Simulation summary

the LiCoAs(001) surface in No. 129 (12.1 Å thin film) was studied in DFT (PBEsol), where its average nearest-neighbor distance equals 2.433 Å and its minimum nearest-neighbour distance equals 2.315 Å.
the ordered Mg₀.₇₅Zn₀.₂₅O(11-20) surface in No. 166 (4.5 Å thin film) was studied in hybrid DFT (HSE06), where its electron affinity equals 3.17 eV.
Within DFT (LDA), a neutral molybdenum-on-tungsten antisite defect in WMoN in No. 119 (simulation box of 30 atoms) is found to have a DOS within ~0.4 eV of EF of 0.629 states/eV per atom.
Zirconium replacing titanium in TiMo₂ in No. 69 (25% Zr doping) was studied in DFT (PBEsol), where its lattice constant a equals 3.139 Å, its b-axis lattice constant equals 4.557 Å, its c-axis length equals 13.27 Å, its ⟨d⟩ from the doped site to its 8 NNs equals 2.764 Å and its volume change per atom equals 2.726 %.
Within DFT (PBEsol), the ordered Zr₀.₅Ti₀.₅O₂(100) surface in No. 12 (5.1 Å thin film) (remark: doubtful: it includes the strain energy of another functional's geometry) is found to have a surface energy of 1.28 J/m².
Within PBE+D3(BJ), phosphorus replacing sulfur in ordered In₀.₅Ga₀.₅S₀.₂₅Se₀.₇₅ in No. 156 (site fraction 1/4) is found to have a lattice constant a of 3.867 Å, a c-axis length of 15.85 Å, a ⟨d⟩ from the doped site to its 3 NNs of 2.383 Å and a volume change per atom of -1.250 %.
the ordered Mg₀.₅Zn₀.₅O(010) surface in No. 12 (7.5 Å thin film) was studied in DFT (r2SCAN), where its VBM depth below vacuum equals 4.91 eV.
the ordered In₀.₅Al₀.₅N(100) surface in No. 33 (14.4 Å thin film) was studied in HSE06@PBE, where its electron affinity equals 4.10 eV.
Within PET-OMAD-S (machine-learned potential), the (11-20) surface of WSiC2 in P3m1 (4.6 Å film) is found to have a surface energy of 2.12 J/m².
Within DFT (PBEsol), the ZrTa(010) surface in No. 65 (11.9 Å thin film) is found to have a workfunction of 4.09 eV.
Within DFT (LDA), a neutral missing oxygen atom in Ba₂LiOsO₆ in No. 225 (30-atom simulation cell, with respect to the elemental phases) is found to have a ΔEf of 3.69 eV.
Within DFT (PBEsol), the (001) surface of WNbSi4 in I41/amd (12.0 Å film) is found to have a DOS within ~0.2 eV of EF of 0.440 states/eV per atom.
the Ga₃As₂Sb(100) surface in No. 119 (6.2 Å thin film) was studied in r2SCAN+D3(BJ), where its VBM depth below vacuum equals 4.82 eV.
Cu substituting for Si (10-fold site) in CoNiSi4 in R-3m (1 in 16) was studied in DFT (LDA), where its DOS within ~0.4 eV of EF equals 0.318 states/eV per atom.
YScAl₂N₄ in No. 25 was studied in DFT (PBEsol), where its mean atomic volume equals 10.7 A^3/atom.
ordered InSb₀.₇₅As₀.₂₅ in No. 215 was studied in DFT (PBEsol) (remark: doubtful), where its highest phonon frequency at q = 0 for the cell used in the calculation equals 187.5 cm⁻¹.
Within DFT (LDA), the FePtNi₂(110) surface in No. 47 (4.1 Å thin film) is found to have a magnetic moment of 1.14 μ_B/atom.
GeSb₂S₂Te₂ in No. 160 was studied in r2SCAN+rVV10, where its hole conductivity effective mass (directional harmonic mean) equals 0.238 m_0.
Within DFT (r2SCAN), ordered NaMgSb₀.₂₅P₀.₇₅ in No. 8 is found to have an average distance between P and its 3 nearest neighbours of 2.533 Å and an average distance between Sb and its 3 nearest neighbours of 2.696 Å.
Within DFT (PBE), zinc replacing aluminum (site 2 of 3) in In₃Al₃PAs₅ in No. 156 (site fraction 1/9) is found to have a theoretical largest gap near EF of 0.388 eV and a theoretical electronic gap between occupied and empty levels of 0.000 eV.
Gallium replacing silicon in TaIrSi in No. 62 (12.5% Ga doping) was studied in DFT (PBEsol), where its DOS within ~0.4 eV of EF equals 0.354 states/eV per atom.
the W(111) surface (7.3 Å thin film) was studied in DFT (PBEsol), where its average nearest-neighbor distance equals 2.585 Å, its vertical distance between the film's topmost and bottommost nuclei equals 5.879 Å and its minimum nearest-neighbour distance equals 2.516 Å.
Sr substituting for Na (14-fold site) in NaLiC2 in C2 (1 in 6) was studied in DFT (PBEsol) (remark: doubtful), where its total spin magnetic moment of the cell equals 0.206 μB and its highest spin moment of any atom equals 0.014 μB.
Au2Ag3Cu3 in P4mm was studied in DFT (PBEsol), where its DOS within ~0.4 eV of EF equals 0.265 states/eV per atom.